Simulation summary

Crystal & Symmetry & System & Method & Result & expt. \\
\hline
ScSbTe & Pnma & gap: HSE06, wavelength: 589, thickness: 500 & r2SCAN & computed Kane energy parameter of the lowest vertical band-to-band transition 1.44 eV & - \\
Ca3SbBO3 & P63/mmc & - & r2SCAN & computed Kane energy parameter of the lowest vertical band-to-band transition 1.86 eV & - \\
stibioclaudetite (SbAsO3) & P21/c & - & r2SCAN & computed Kane energy parameter of the lowest vertical band-to-band transition 0.46 eV & - \\
Ni3(AsO4)2 & Cmce & - & r2SCAN+U & computed Kane energy parameter of the lowest vertical band-to-band transition 0.00 eV; computed absorption onset offset E_onset − E_g 0.87 eV; birefringence at a wavelength of 589 nm 0.030; refractive index at 589 nm 2.08 & - \\
triclinic copper(II) arsenate (Cu3(AsO4)2) & P-1 & - & r2SCAN+U & computed Kane energy parameter of the lowest vertical band-to-band transition 0.00 eV; computed absorption onset offset E_onset − E_g 0.23 eV; birefringence at a wavelength of 589 nm 0.333; refractive index at 589 nm 2.21 & Cu3(AsO4)2 (lammerite, P21/c): refractive index 1.9 (at 589 nm) \\
Ba3In2O6 & I4/mmm & gap: HSE06, wavelength: 532, thickness: 500 & r2SCAN & computed Kane energy parameter of the lowest vertical band-to-band transition 3.42 eV & - \\
chalcopyrite copper gallium telluride & I-42d & - & r2SCAN+rVV10 & computed Kane energy parameter of the lowest vertical band-to-band transition 3.16 eV & - \\
PdSe2O5 & C2/c & - & r2SCAN & computed Kane energy parameter of the lowest vertical band-to-band transition 0.00 eV & - \\